DFT results

Eu(ClO4)3 [P63/m] | r²SCAN | gap slope with pressure: 40.5 meV/GPa | theoretical gap slope with log volume: -1.00 eV | theoretical least direct gap slope with log volume: -1.00 eV | log moment slope with log volume: 0.16 | hydrostatic bulk modulus: 24.8 GPa
Pr(HPO3)(H2PO2)·2H2O [P2_12_12_1] | r2SCAN+rVV10 (remark: 4f levels left out) | gap slope with pressure: 172 meV/GPa | theoretical gap slope with log volume: -3.50 eV | theoretical least direct gap slope with log volume: -3.26 eV | hydrostatic bulk modulus: 20.3 GPa